Calculated properties

At the PET-OMAD-S (machine-learned potential) level, monoclinic SrBaGeAs₂ (space group P2₁) shows a formation energy of -0.87 eV/atom.